Calculated properties

CaNb6Sn6 (P6/mmm), In substituting for Sn (site 1 of 3), 1 in 12; HSE06; substitution energy 0.7 eV
Hf1 Pd4 Sc3 (R-3m), substitutional W on the Hf site (WHf), 1 in every 4 substituted; PET-MAD-S 1.6 (machine-learned potential); substitution energy 2.9 eV
O4 Sn1 Sr2 (P42/ncm), substitutional Te on the Sn site (TeSn), 1 in every 4 substituted; HSE06; substitution energy 3.5 eV
Ga5AlAs4Sb2 (P3m1), Si substituting for Sb (next to 4 Ga), 1 in 8; PET-MAD-S 1.6 (machine-learned potential); substitution energy 0.5 eV